DFT results

Task: estimate the r2SCAN+U result for F6MgMn2 (P4_2/mnm).
Answer: density 3.70 g/cm³ and energy above competing phases 6 meV/atom